DFT results

[r2SCAN+rVV10] Ir3Ru (#139), Co replacing Ru, 1 in 8 (remark: doubtful): energy of substitution = 0.17 eV